PBEsol on HSE06 geometries gives Al-site Hf complexed with an Al vacancy in theta-Al$_2$O$_3$ (C2/m) (charge 0, spin 1, on the Al site with 4 O at a mean 1.77 Å and the Al site with 4 O at a mean 1.77 Å, about Cs symmetry, nucleus: Al with 4 O at 1.75 to 1.79 Å, 3.17 Å from the atom with the most spin, mean of 2 alike) (remark: the ground state is unsure; the isotropic part lacks core polarization) an isotropic ²⁷Al hyperfine coupling a of -2.39 MHz and an axial ²⁷Al hyperfine coupling b (A∥ = a + 2b) of 0.22 MHz.
PBEsol on HSE06 geometries predicts that Al-site B complexed with N-site C in 2H-AlN (charge 0, spin 1/2, about C1 symmetry, nucleus: Al with 3 N at 1.87 to 1.90 Å and 1 C at 2.00 Å, 2.0 Å from the atom with the most spin) (remark: the isotropic part lacks core polarization) has an isotropic ²⁷Al hyperfine coupling a of -17.7 MHz and an axial ²⁷Al hyperfine coupling b (A∥ = a + 2b) of 2.20 MHz.